Calculations on P63/mmc Nb2AlC(0001) on Fm-3m Cs2PbCl6(111) with r²SCAN+rVV10 (remark: this method failed a lab check: work of separation) yield a separation work of 2.68 J m⁻².
Calculations on fcc copper (110)/monoclinic zirconium trisulfide (001) with r²SCAN+rVV10 (remark: this method failed a lab check: work of separation) yield a separation work of 1.57 J m⁻².